When ZrCuSn [P63mc] (+0.5% biaxial strain in the (0001) plane) is calculated with r2SCAN, the strain along the (0001) plane normal is -0.441 %. We ran r2SCAN on NaLaAuBi [F-43m] and found that its calculated lowest direct band-gap energy E_dir is 0.655 eV.